Simulation summary

Q: What does PBEsol on HSE06 geometries give for hydrogen at an interstitial site adjacent to a substitutional lanthanum impurity at the zirconium site (H_i–La_Zr) in ZrSiO4 (I4_1/amd) (charge state -1, total spin 1/2, approximate point group C1) (remark: this charge is never the stable one)?
A: The combined contribution of all hydrogen atoms to the net spin magnetisation is 0.01 electrons, the combined contribution of all lanthanum atoms to the net spin magnetisation is 0.01 electrons, the combined contribution of all oxygen atoms to the net spin magnetisation is 0.21 electrons, the combined contribution of all silicon atoms to the net spin magnetisation is 0.03 electrons and the combined contribution of all zirconium atoms to the net spin magnetisation is 0.74 electrons.